First-principles data

C2 adsorbed on Ru(0001) precovered with 5.9 N per nm², 1.02 nm² cell | rev-vdW-DF2 (remark: the layer rearranges into a higher form than its reference, and a lower one may exist) | q_Bader(ads) -0.79 e | adsorption-induced work function change 0.11 eV | largest harmonic frequency of the adsorbed species 1422 1/cm